Computed values

1. Cs2AgAuCl6 (I4/mmm), (100) surface, 14.4 Å slab: DFT (LDA) CBM depth below vacuum 5.22 eV
2. Rb2AuCuTe2 (C2/m), (100) surface, 8.0 Å slab: DFT (r2SCAN) CBM depth below vacuum 1.92 eV